Co₃Fe₄Mn in Pm, no. 6 | DFT (PBEsol) | distance from manganese to the closest atom in its first coordination shell 2.427 angstrom | longest Mn bond length in the first coordination shell 2.445 angstrom